HfTaSe3Te [Pm], neutral Se vacancy (V_{Se}) (site 5 of 6), 24-atom simulation cell, with respect to the elemental phases; MACE-MPA-0 (machine-learned potential) (remark: doubtful: it includes the strain energy of another functional's geometry); ΔE_f: 2.61 eV
YIn3N4 [Pm-3m], O substituting for N (next to 4 In and 2 Y), 1 in 16; DFT-r2SCAN; a-axis lattice constant: 4.749 Å; mean dopant–neighbour distance over the 6 closest atoms: 2.423 Å; relative variation of the volume per atom: 1.037 %
Pt2GeSi (100) [Pmn21], d_slab = 7.2 Å; DFT (LDA); γ_surf: 1.64 J m-2
Ta2VC3 (001) [Immm], d_slab = 4.7 Å; DFT-PBE; mean nearest-neighbour distance: 2.137 Å; geometric slab thickness excluding atomic radii: 3.061 Å; minimum nearest-neighbour distance: 2.095 Å
MnP-type nickel monosilicide (001), d_slab = 8.3 Å; DFT-PBE (remark: doubtful: it includes the strain energy of another functional's geometry); γ_surf: 2.04 J m-2
BeGeAs2 (11-20) [R3m], d_slab = 7.6 Å; DFT-r2SCAN; electron affinity χ: 4.79 eV
Ge2Si3 [Cm]; DFT-PBE; a-axis lattice constant: 13.09 Å; b lattice parameter: 3.955 Å; cell parameter along the c axis: 9.661 Å
Cs2ClBr [R-3m]; DFT-PBE; static dielectric constant ε_0: 6.2
NbMoW [P-3m1]; DFT-PBEsol (remark: doubtful: it includes the strain energy of another functional's geometry); alloy formation enthalpy from the P-3m1 parent compounds NbMo2 and NbW2: -1.764 meV atom⁻¹
GaBP2 [P3m1], substitutional Zn on the Ga site (Zn_{Ga}), substituted fraction x = 1/9; DFT-PBE (remark: doubtful: it includes the strain energy of another functional's geometry); substitution energy: 0.23 eV
MgHg2Te3 (100) [I-4m2], d_slab = 4.6 Å; PBE+D3; calculated bandgap energy: 1.88 eV
SnGe (110) [F-43m], 6.5-Å-thick slab passivated with hydrogen; DFT-PBE; ionisation energy: 4.53 eV